{"formula": "BiTaF8", "sg": "P21/m", "xc": "r2SCAN shifted to the HSE06 gap+SOC", "refractive index (589 nm, 11° from c)": 1.64, "principal refractive index at 589 nm (25° from a)": 1.66, "refractive index n_b at 589 nm": 1.69}
{"formula": "C8H14Cl4CuN4S2", "sg": "P-1", "xc": "r2SCAN+rVV10 shifted to the HSE06 gap", "refractive index for 589 nm light polarised at an angle of 60° to the b-axis": 1.71, "principal refractive index at 589 nm (22° from a)": 1.87, "refractive index for 589 nm light polarised at an angle of 34° to the b-axis": 1.87}
{"formula": "Sc3FeC4", "sg": "Immm", "xc": "r2SCAN meta-GGA", "n(Sc 3d) per atom summed over filled states": 1.8, "occupied Sc 3d band center relative to the Fermi level [eV]": -3.01, "n(Fe 3d) per atom summed over filled states": 6.6, "occupied Fe 3d band center relative to the Fermi level [eV]": -2.86, "n(C 2p) per atom summed over filled states": 3.4, "occupied C 2p band center relative to the Fermi level [eV]": -4.47}
{"formula": "NiRu3Ir12", "sg": "P4/mmm", "xc": "r2SCAN meta-GGA", "magnetic moment [Bohr magnetons per atom]": 0.00}
{"formula": "Sr2CePuO6", "sg": "P21/c", "xc": "r2SCAN+U", "n(Ce 5d) per atom summed over filled states": 1.5, "barycentre of the filled part of the Ce 5d band referenced to the valence band edge E_v [eV]": -3.35, "n(Ce 4f) per atom summed over filled states": 0.9, "barycentre of the filled part of the Ce 4f band referenced to the valence band edge E_v [eV]": -2.00, "n(Pu 6d) per atom summed over filled states": 1.5, "barycentre of the filled part of the Pu 6d band referenced to the valence band edge E_v [eV]": -3.35}
{"formula": "Pd3Te2Se6", "sg": "R-3", "xc": "r2SCAN meta-GGA", "formation energy per atom [eV atom⁻¹]": -0.21}
{"formula": "HoRuGa3", "sg": "Pm-3m", "xc": "r2SCAN meta-GGA", "bulk modulus K [GPa]": 124}
{"formula": "BaSr3Zn", "sg": "Pm-3m", "xc": "r2SCAN meta-GGA", "bulk modulus K [GPa]": 15}